Simulation summary

[ωB97X-D3(BJ)] gas-phase OA reaction Rh(hfac)(CO)₂ + HCl ⟶ RhH(hfac)Cl(CO)₂, hfac: hexafluoroacetylacetonate: Hirshfeld charge on the Rh in the first reactant = 0.25 e, Cl-H distance (reacting bond in the second reactant) = 1.28 Å, Cl-H Mayer bond order (reacting bond in the second reactant) = 0.99, Hirshfeld charge on the Cl in the second reactant = -0.13 e
[r2SCAN] amorphous In-Zn oxide (In:Zn = 1:5), O atom (bonded to 2 In and 2 Zn; 2.96 Å from the defect) at an O vacancy holding two H (charge 0; as two H on metals; the missing O was bonded to 4 Zn; nearest metals Zn at 1.7 Å, Zn at 2.0 Å, Zn at 2.1 Å, Zn at 2.6 Å and In at 3.1 Å) (remark: such values missed their lab check; a learned potential made the glass): quadrupole coupling C_Q of ¹⁷O = 2.27 MHz, field-gradient asymmetry η = 0.61
[harmonic transition-state theory on RPBE//rev-vdW-DF2] reaction Ir(hfac)(CO)2* → Ir(hfac)(CO)* + CO* on Ir(211) precovered with 5.5 CH3 per nm², 1.82 nm² cell, hfac: hexafluoroacetylacetonate (remark: the saddle has no imaginary mode on a rigid slab; may be too fast, as any rise to the separated fragments isn't counted): log10 of the reaction probability per collision from the gas (300 °C, if the layer doesn't block it) = -14.9
[PBEsol on HSE06 geometries] monoclinic ZrO₂, complex formed by silicon replacing zirconium and silicon replacing zirconium, charge -1, spin 1/2, about C1 symmetry, nucleus: O with 1 Si at 1.81 Å and 3 Zr at 2.19 to 2.29 Å, 2.21 Å from the atom with the most spin (remark: this charge is never the stable one): isotropic ¹⁷O hyperfine coupling a = -2.48 MHz, axial ¹⁷O hyperfine coupling b (A∥ = a + 2b) = -2.17 MHz, quadrupole coupling eQVzz/h of ¹⁷O = -2.54 MHz, net spin on the atom (in its Voronoi cell) = 0.050 electrons
[HSE06 on r²SCAN geometries] a-In₂O₃, In atom (bonded to 6 O at 2.07 to 2.26 Å), quenched, defect-free, sample ID 6 (remark: such values missed their lab check, which had only other elements; a learned potential made the glass): quadrupole coupling C_Q of ¹¹⁵In = -221 MHz
[r2SCAN] ZrSi2 (Cmcm), Ca migration by the vacancy mechanism, on Si's site, paired with a vacancy of Si, axes c < a < b (remark: not checked against measurements; activation energies built on it missed their lab check): migration barrier (along [100]) = 1.75 eV, upper bound on the migration barrier (within the (010) plane) = 1.81 eV, upper bound on the migration barrier (in all three dimensions) = 2.79 eV, top of the highest hop in which the guest moves (above the lowest guest-vacancy pair) = 1.75 eV
[RPBE] Al substituting for Co at the coincidence interface of B20 CoSi(001) with N-terminated TiN(111), one solute atom per 1.15 nm², matched at 6:15 surface cells, rotated by 0°, TiN strained by 1.5% and -2.4% (remark: the same calculation in r2SCAN missed its lab check; an idealized interface, with no sites tried inside the TiN; the host has moments that may be an artifact; the interface was relaxed in a higher electronic state): Rice-Wang change in the work of separation per solute atom (negative if embrittling) (solute on the TiN fracture surface) = -0.57 eV
[optB88-vdW//rev-vdW-DF2] reaction AlCpCl2* → AlCpCl* + Cl* on Al-terminated NiAl(100) (remark: the same calculation in rev-vdW-DF2 missed its lab check; an adsorbate's ring lies on the surface, and has nearly left its metal): activation barrier from the adsorbed reactant = 0.33 eV